Simulation summary

We ran HSE12s on Ge$_{6}$C in R3m and found that its density of states within about 0.4 eV of the Fermi energy is 0.057 states/eV per atom.